First-principles data

rutile SnO2 in P42/mnm, substitutional Au impurity at the Sn site, charge 0, spin 1/2, about C2h symmetry, nucleus: Sn with 6 O at 2.05 to 2.07 Å, 5.73 Å from the atom with the most spin, mean of 4 alike; DD-PBE0 on HSE06 geometries (remark: the isotropic part lacks core polarization); ¹¹⁹Sn isotropic hyperfine parameter: 6.79 MHz; ¹¹⁹Sn dipolar hyperfine coupling T (A∥ = a_iso + 2T): 0.21 MHz